Simulation summary

When Ti5MoCu4 (P4/mmm) is calculated with PBEsol, the net magnetization is 0.23 μB/atom.